Calculated properties

Compound, Symmetry, Method, Remark, Result
Hf5CuZn4, P4/mmm, r²SCAN, -, average partial charge on hafnium by Bader partitioning 1.12 e; average partial charge on copper by Bader partitioning -1.26 e; average partial charge on zinc by Bader partitioning -1.08 e
olivine Er2ZnS4, -, HSE06, 4f levels left out, calculated direct gap Eg^dir 3.35 eV